First-principles data

PBEsol on rescaled r2SCAN geometries gives the nickel silicide NiSi (space group Pnma, no. 62) a bulk electronic density of states at EF of 0.258 states/(eV atom).
PBEsol on rescaled r2SCAN geometries gives Al (space group Fm3̄m, no. 225) a bulk electronic density of states at EF of 0.405 states/(eV atom).
r²SCAN predicts that intermetallic Al₃Sc (space group Pm3̄m, no. 221) has a bulk electronic density of states at EF of 0.291 states/(eV atom).
RPBE on rescaled r2SCAN geometries predicts that WC (space group P-6m2) has a bulk electronic density of states at EF of 0.151 states/(eV atom).